LAK on r2SCAN geometries gives an O atom (bonded to 2 In and 1 Zn; 2.99 Å from the defect) at an O vacancy holding two H (charge 0; as two H on metals; the missing O was bonded to 1 In and 2 Ga; nearest metals Ga at 1.6 Å, In at 2.2 Å, Ga at 2.5 Å, Zn at 2.9 Å and Ga at 3.6 Å) in InGaZnO₄ (amorphous, low density, 5.53 g/cm³) (remark: such values missed their lab check; a learned potential made the glass) a ¹⁷O QCC (C_Q) of 5.52 MHz.